Q: What does r²SCAN+rVV10 on rev-vdW-DF2 geometries give for an ordered monolayer of the aminosilane C10H17NSi (O-H* + R-SiMe2(NMe2) → O-SiMe2R* + HNMe2, R = phenyl) on silanol-terminated alpha-quartz SiO2(0001) (9.7 OH nm⁻², all geminal) (3.25 molecules per nm², 2 per cell) (remark: not checked against measurements; includes a rearrangement of the surface)?
A: The reaction energy per molecule relative to the uncoated surface and gas-phase molecules (negative = favorable) is -0.32 eV.

Task: estimate the r²SCAN+rVV10 on rev-vdW-DF2 geometries result for an ordered monolayer of the phosphonic acid C10H6F17O3P (R-PO(OH)2 → RPO3* + H2, R = 1H,1H,2H,2H-perfluorodecyl) on bare Ru(0001) (2.27 molecules per nm², 1 per cell) (remark: not checked against measurements).
Answer: reaction energy per molecule relative to the uncoated surface and gas-phase molecules (negative = favorable) -2.60 eV and bare-surface work function Φ_0 5.16 eV

Task: estimate the BEEF-vdW on rev-vdW-DF2 geometries result for an ordered monolayer of the alcohol C18H38O (R-OH → RO* + ½ H2, R = octadecyl) on clean W(110) (4.04 molecules per nm², 2 per cell) (remark: not checked against measurements).
Answer: reaction energy per molecule relative to the uncoated surface and gas-phase molecules (negative = favorable) -2.31 eV and bare-surface work function Φ_0 5.07 eV

Q: What does BEEF-vdW on rev-vdW-DF2 geometries give for an ordered monolayer of the carboxylic acid C11H5F17O2 (R-COOH → RCOO* + H*, R = 1H,1H,2H,2H-perfluorodecyl, H* on a surface anion) on unfunctionalized Cu2O(111) (3.23 molecules per nm², 1 per cell) (remark: not checked against measurements; a non-stoichiometric surface may be more stable; includes a rearrangement of the surface)?
A: The reaction energy per molecule relative to the uncoated surface and gas-phase molecules (negative = favorable) is -2.25 eV.

Task: estimate the optB88-vdW on rev-vdW-DF2 geometries result for an ordered monolayer of the phosphonic acid C2H7O3P (R-PO(OH)2 → RPO3H* + H*, R = ethyl, H* on a surface anion) on bare monoclinic HfO2(-111) substrate (4.58 molecules per nm², 2 per cell) (remark: not checked against measurements; a proton has passed between the heads, so the equation gives their average form).
Answer: reaction energy per molecule relative to the uncoated surface and gas-phase molecules (negative = favorable) -3.07 eV

Task: estimate the BEEF-vdW on rev-vdW-DF2 geometries result for an ordered monolayer of the amine C18H39N (R-NH2 → RNH2*, R = octadecyl) on bare anatase TiO2(101) slab (2.58 molecules per nm², 1 per cell) (remark: not checked against measurements).
Answer: reaction energy per molecule relative to the uncoated surface and gas-phase molecules (negative = favorable) -2.15 eV

Q: What does rev-vdW-DF2 give for an ordered monolayer of the thiol C6H6S (R-SH → RS* + ½ H2, R = phenyl) on bare Ta(110) (5.21 molecules per nm², 2 per cell) (remark: not checked against measurements)?
A: The reaction energy per molecule relative to the uncoated surface and gas-phase molecules (negative = favorable) is -2.90 eV, the monolayer formation energy per unit area from the uncoated surface and the gas (negative if favourable) is -15.1 eV/nm² and the bare-surface work function Φ_0 is 5.01 eV.

Task: estimate the BEEF-vdW on rev-vdW-DF2 geometries result for an ordered monolayer of the phosphonic acid C12H24F3O3P (R-PO(OH)2 → RPO3H* + H*, R = 12,12,12-trifluorododecyl, H* on a surface anion) on bare monoclinic WO3(001) (1.84 molecules per nm², 1 per cell) (remark: not checked against measurements; protons moved, so the layer isn't quite the equation's product).
Answer: reaction energy per molecule relative to the uncoated surface and gas-phase molecules (negative = favorable) -2.38 eV

Q: What does r²SCAN+rVV10 on rev-vdW-DF2 geometries give for an ordered monolayer of the phosphonic acid C18H39O3P (R-PO(OH)2 → RPO3H* + H*, R = octadecyl, H* on a surface anion) on bare rutile SnO2(110) (2.33 molecules per nm², 1 per cell) (remark: not checked against measurements; sensitive to the slab's thickness; protons moved, so the layer isn't quite the equation's product)?
A: The reaction energy per molecule relative to the uncoated surface and gas-phase molecules (negative = favorable) is -5.65 eV.

Q: What does r²SCAN+rVV10 on rev-vdW-DF2 geometries give for an ordered monolayer of the amine C8H19N (R-NH2 → RNH2*, R = octyl) on bare Mo(110) (4.77 molecules per nm², 1 per cell) (remark: not checked against measurements)?
A: The reaction energy per molecule relative to the uncoated surface and gas-phase molecules (negative = favorable) is -1.66 eV and the bare-surface work function Φ_0 is 4.76 eV.

Q: What does r²SCAN+rVV10 on rev-vdW-DF2 geometries give for an ordered monolayer of the alkyne C20H38 (Si-H* + R-C≡CH → Si-CH=CHR*, R = octadecyl) on H–Si(111) (one H on each surface Si) (3.91 molecules per nm², 2 per cell) (remark: not checked against measurements)?
A: The reaction energy per molecule relative to the uncoated surface and gas-phase molecules (negative = favorable) is -3.61 eV.

Task: estimate the r²SCAN+rVV10 on rev-vdW-DF2 geometries result for an ordered monolayer of the thiol C7H8S (R-SH → RS* + ½ H2, R = benzyl) on clean Au(111) (3.92 molecules per nm², 2 per cell) (remark: not checked against measurements; without the metal adatoms that real thiolates bind; without the herringbone reconstruction).
Answer: reaction energy per molecule relative to the uncoated surface and gas-phase molecules (negative = favorable) -1.04 eV

Q: What does r²SCAN+rVV10 on rev-vdW-DF2 geometries give for an ordered monolayer of the thiol C4H10S (R-SH → RS* + ½ H2, R = butyl) on clean Ag(111) (3.97 molecules per nm², 2 per cell) (remark: not checked against measurements; without the metal adatoms that real thiolates bind)?
A: The reaction energy per molecule relative to the uncoated surface and gas-phase molecules (negative = favorable) is -1.12 eV.

Q: What does r²SCAN+rVV10 on rev-vdW-DF2 geometries give for an ordered monolayer of the carboxylic acid C9H18O2 (R-COOH → RCOO* + H*, R = octyl, H* on a surface anion) on bare α-Al2O3(0001) (5.11 molecules per nm², 1 per cell) (remark: not checked against measurements)?
A: The reaction energy per molecule relative to the uncoated surface and gas-phase molecules (negative = favorable) is -2.87 eV.

Q: What does BEEF-vdW on rev-vdW-DF2 geometries give for an ordered monolayer of the carboxylic acid C7HF5O2 (R-COOH → RCOO* + ½ H2, R = pentafluorophenyl) on clean Cu(111) (3.64 molecules per nm², 2 per cell) (remark: not checked against measurements)?
A: The reaction energy per molecule relative to the uncoated surface and gas-phase molecules (negative = favorable) is -0.81 eV and the bare-surface work function Φ_0 is 4.97 eV.

Q: What does optB88-vdW on rev-vdW-DF2 geometries give for an ordered monolayer of the phosphonic acid C11H25O4P (R-PO(OH)2 → RPO3H* + ½ H2, R = 11-hydroxyundecyl) on clean Co(0001) (3.17 molecules per nm², 1 per cell) (remark: not checked against measurements)?
A: The reaction energy per molecule relative to the uncoated surface and gas-phase molecules (negative = favorable) is -3.07 eV.

Task: estimate the r²SCAN+rVV10 on rev-vdW-DF2 geometries result for an ordered monolayer of the thiol C18H38S (R-SH → RS* + H*, R = octadecyl, H* on a surface anion) on unfunctionalized GaN(10-10) (3.04 molecules per nm², 1 per cell) (remark: not checked against measurements).
Answer: reaction energy per molecule relative to the uncoated surface and gas-phase molecules (negative = favorable) -4.41 eV

Q: What does r²SCAN+rVV10 on rev-vdW-DF2 geometries give for an ordered monolayer of the phosphonic acid C6H7O3P (R-PO(OH)2 → RPO3H* + ½ H2, R = phenyl) on unfunctionalized TiN(100) (3.2 molecules per nm², 2 per cell) (remark: not checked against measurements)?
A: The reaction energy per molecule relative to the uncoated surface and gas-phase molecules (negative = favorable) is -3.62 eV and the bare-surface work function Φ_0 is 2.79 eV.

Q: What does rev-vdW-DF2 give for an ordered monolayer of the alkyne C10H18 (Ge-H* + R-C≡CH → Ge-CH=CHR*, R = octyl) on Ge(100)-(2×1), with one H on each dimer atom (3.13 molecules per nm², 1 per cell) (remark: not checked against measurements)?
A: The reaction energy per molecule relative to the uncoated surface and gas-phase molecules (negative = favorable) is -2.49 eV and the monolayer formation energy per unit area from the uncoated surface and the gas (negative if favourable) is -7.8 eV/nm².

Task: estimate the optB88-vdW on rev-vdW-DF2 geometries result for an ordered monolayer of the thiol C4H10S (R-SH → RS* + ½ H2, R = butyl) on clean Pt(111) (4.28 molecules per nm², 2 per cell) (remark: not checked against measurements).
Answer: reaction energy per molecule relative to the uncoated surface and gas-phase molecules (negative = favorable) -1.82 eV

Task: estimate the rev-vdW-DF2 result for an ordered monolayer of the thiol C8H18S (R-SH → RS* + H*, R = octyl, H* on a surface anion) on bare AlN(10-10) (2.59 molecules per nm², 2 per cell) (remark: not checked against measurements).
Answer: reaction energy per molecule relative to the uncoated surface and gas-phase molecules (negative = favorable) -3.59 eV and monolayer formation energy per unit area from the uncoated surface and the gas (negative if favourable) -9.3 eV/nm²

Task: estimate the rev-vdW-DF2 result for an ordered monolayer of the phosphonic acid C4H11O3P (R-PO(OH)2 → RPO3H* + H*, R = butyl, H* on a surface anion) on bare monoclinic ZrO2(-111) substrate (2.25 molecules per nm², 1 per cell) (remark: not checked against measurements; protons moved, so the layer isn't quite the equation's product).
Answer: reaction energy per molecule relative to the uncoated surface and gas-phase molecules (negative = favorable) -3.75 eV and monolayer formation energy per unit area from the uncoated surface and the gas (negative if favourable) -8.5 eV/nm²